Simulation summary

formula  case  theory  remark  quadrupole coupling C_Q of ¹⁷O [MHz]
low-density a-InGaZnO4 (ρ = 5.24 g/cm³)  O atom (bonded to 2 In and 2 Zn at 1.95 to 2.18 Å), quenched sample no. 6, free of defects  r2SCAN with semicore states  such values missed their lab check; a learned potential made the glass  2.84